Calculated properties

compound	symmetry	case	method	mean nearest-neighbour (NN) spacing [Å]	film thickness measured between the outermost atomic centers [Å]	minimum nearest-neighbour distance [Å]
CoCu(11-20) surface	P-6m2	slab thickness = 12.3 Å	DFT-PBEsol	2.389	11.06	2.280